First-principles data

Zn2BeS3 in No. 160
functional: DFT (PBEsol)
m_e*: 0.22 m0